Computed values

At the DFT (PBE) level, NbMo (R-3m) shows a density of states within about 0.2 eV of the Fermi level of 0.897 states/eV per atom.

At the PW91 level, L11 CuNi (pressure: 1.5 GPa) shows a density of states within about 0.2 eV of the Fermi level of 0.833 states/eV per atom and a mean Fermi velocity of 3.567 10⁵ m/s.

At the LAK level, Pb5C4Ge (#160) shows a density of states within about 0.2 eV of the Fermi level of 0.172 states/eV per atom.

At the DFT (r2SCAN) level, In3Ni4Au (#187) shows a density of states within about 0.2 eV of the Fermi level of 0.607 states/eV per atom, a spin polarisation near the Fermi level of -36.04 % and a largest spin moment on one atom of 0.871 μB.

At the r2SCAN+SOC level, Ag8YRb (#12) shows a density of states within about 0.2 eV of the Fermi level of 0.303 states/eV per atom.

At the DFT (PBEsol) level, InHgPt (#156) (under biaxial strain of -3.6% in the (0001) plane, other dimensions fixed) shows a density of states within about 0.2 eV of the Fermi level of 0.381 states/eV per atom, an energy relative to the unstrained cell of 45.37 meV/atom and a mean in-plane stress, positive in tension of -9.998 GPa.

At the DFT-LDA level, body-centered cubic nickel shows a density of states within about 0.2 eV of the Fermi level of 1.831 states/eV per atom and a mean Fermi velocity of 2.915 10⁵ m/s.

At the DFT (PBE) level, BaPtAl (P-6m2) (on the lattice of BaPtSb) shows a density of states within about 0.2 eV of the Fermi level of 0.760 states/eV per atom and a mean Fermi velocity of 4.291 10⁵ m/s.

As measured, MnSb (P63/mmc) has an ordered moment of 3.3 μB (NiAs type, powder, for Mn, 293 K, magnetic form factor extrapolated to zero scattering vector, neutron diffraction). According to revPBE, NiAs-type manganese antimonide (#194) (remark: not the ground state) has a density of states within about 0.2 eV of the Fermi level of 0.940 states/eV per atom, a mean Fermi velocity of 3.759 10⁵ m/s and a largest spin moment on one atom of 3.215 μB.

At the DFT (PBEsol) level, SbTe (#225) shows a density of states within about 0.2 eV of the Fermi level of 0.657 states/eV per atom, a mean Fermi velocity of 13.46 10⁵ m/s and an energy relative to the P-3m1 structure of 103.3 meV/atom.

According to DFT (PBEsol), Ge2Si (#139) has a density of states within about 0.2 eV of the Fermi level of 0.428 states/eV per atom, a mean Fermi velocity of 12.04 10⁵ m/s and an energy relative to the Imm2 structure of 317.6 meV/atom.

According to DFT (r2SCAN), AuBiTe2 (P3m1) has a density of states within about 0.2 eV of the Fermi level of 0.250 states/eV per atom and a mean Fermi velocity of 4.608 10⁵ m/s.

According to DFT (r2SCAN), InVCSn (#156) (pressure: 1 GPa) has a density of states within about 0.2 eV of the Fermi level of 0.503 states/eV per atom, a mean Fermi velocity of 4.114 10⁵ m/s, a spin polarisation near the Fermi level of 34.29 % and a largest spin moment on one atom of 1.668 μB.

At the GFN1-xTB (tight binding) level, alpha-TiO (C2/m) (remark: doubtful: it relaxed to a cell whose proportions differ from the given one's by over 8%) shows a density of states within about 0.2 eV of the Fermi level of 1.283 states/eV per atom.

At the r2SCAN+rVV10 level, K2Sn2H5Br (P4/mmm) (at 1 GPa) (remark: doubtful) shows a density of states within about 0.2 eV of the Fermi level of 0.066 states/eV per atom.

At the DFT-LDA level, Al2Mo3Nb3 (#25) shows a density of states within about 0.2 eV of the Fermi level of 0.879 states/eV per atom.

At the LAK level, ZrHf3CN3 (#25) ((001)-plane biaxial strain: -1%) shows a density of states within about 0.2 eV of the Fermi level of 0.265 states/eV per atom.

At the DFT (PBE) level, C11b niobium disilicide (#139) shows a density of states within about 0.2 eV of the Fermi level of 0.315 states/eV per atom.

According to DFT (PBE), ZrAl3-type InPd3 (#139) (remark: doubtful) has a density of states within about 0.2 eV of the Fermi level of 0.344 states/eV per atom.

According to DFT-LDA, AlSbP2I2 (P2/m) has a density of states within about 0.2 eV of the Fermi level of 0.424 states/eV per atom.

According to DFT (PBE), TaGe2 (I4/mmm) (at 3 GPa) has a density of states within about 0.2 eV of the Fermi level of 0.278 states/eV per atom and a mean Fermi velocity of 7.861 10⁵ m/s.

According to DFT (PBE), Ag3Zn (Pm-3m) has a density of states within about 0.2 eV of the Fermi level of 0.267 states/eV per atom and a mean Fermi velocity of 12.38 10⁵ m/s.

According to DFT-LDA, Cu3AsSe4 (I-42m) has a density of states within about 0.2 eV of the Fermi level of 0.400 states/eV per atom.

According to DFT-LDA, CdI2-type titanium ditelluride ((0001)-plane biaxial strain: -0.8%) has a density of states within about 0.2 eV of the Fermi level of 0.510 states/eV per atom and a mean Fermi velocity of 4.153 10⁵ m/s.